Simulation summary

Ga$_3$Al$_3$N$_4$Sb$_2$ (space group P3m1), at 8 GPa / rev-vdW-DF2 / unit-cell edge length a: 3.092 angstrom / c-axis lattice parameter: 20.75 angstrom / ρ$_{calc}$: 5.698 g/cm^3 / average nearest-neighbor distance ⟨d$_{NN}$⟩: 2.111 angstrom / shortest Sb–neighbor distance in the first coordination shell: 2.694 angstrom / distance from Sb to its farthest first-shell neighbor: 3.092 angstrom